Calculated properties

## theta-Al2O3, F–N complex (F_{O}–N_{O}), charge +1, spin 1/2, on the O site with 3 Al at a mean 1.83 Å and the O site with 3 Al at a mean 1.79 Å, about C1 symmetry, nucleus: Al with 3 O at 1.75 to 1.79 Å and 1 N at 1.84 Å, 1.84 Å from the atom with the most spin
PBEsol on HSE06 geometries results
remark: the isotropic part lacks core polarization
isotropic ²⁷Al hyperfine coupling a: -29.2 MHz
axial ²⁷Al hyperfine coupling b (A∥ = a + 2b): 0.81 MHz

## wurtzite AlN (P63mc), Sc on Al's site next to a vacancy of Al, charge -2, spin 1/2, about C1 symmetry, nucleus: Al with 4 N at 1.88 to 1.90 Å, 4.6 Å from the atom with the most spin
r2SCAN on HSE06 geometries results
remark: the isotropic part lacks core polarization
isotropic ²⁷Al hyperfine coupling a: 6.11 MHz
axial ²⁷Al hyperfine coupling b (A∥ = a + 2b): 1.14 MHz